Computed values

| Crystal | Symmetry | System | Functional | Remark | Result |
|---|---|---|---|---|---|
| HCO* → CH* + O* step on the (101) face of Al/Cu-terminated θ-CuAl₂ | - | - | harmonic transition-state theory on optB88-vdW//rev-vdW-DF2 | the same calculation in rev-vdW-DF2 missed its lab check on barriers | log10 of the site-normalized backward rate constant in s⁻¹ at unit coverages, 300 °C -2.0 |
| non-crystalline In–Ga–Zn oxide with [In]:[Ga]:[Zn] = 1:3:6 | - | In atom (bonded to 5 O and 1 H; to 6 O without the defect; 1.94 Å from the defect) at an O vacancy holding one H (charge -1; as H on metal; the missing O was bonded to 1 In, 1 Ga and 2 Zn; nearest metals Zn at 1.6 Å, Zn at 1.8 Å, Ga at 2.2 Å, In at 2.3 Å and Zn at 2.6 Å) | LAK on r²SCAN geometries | such values missed their lab check, which had only other elements; a learned potential made the glass; it may ionize in a larger cell; metals trap two of the electrons, and in HSE06 such forms are almost never as stable as charge +1 | ¹¹⁵In quadrupole coupling C_Q (eQV_zz/h) 274 MHz |
| beta-trisilicon tetranitride | No. 176 | phosphorus–vacancy complex (P_Si–Vac_N), N site with Si coordination number 3 and average bond distance 1.74 Å, supercell moment 1 μB for charge +1, 0 μB for charge 0 | r²SCAN | one charge is never the lowest (negative U); from an extrapolated curve; such barriers missed their lab check, and real ones can be far lower | classical hole capture barrier at charge 0 from the configuration coordinate diagram 0.02 eV |
| a-InZnO (In:Zn = 2:1) | - | In atom (bonded to 6 O at 2.13 to 2.32 Å), defect-free quenched configuration #6 | r²SCAN | such values missed their lab check, which had only other elements; a learned potential made the glass | ¹¹⁵In quadrupole coupling C_Q (eQV_zz/h) -174 MHz; η (EFG) 0.32 |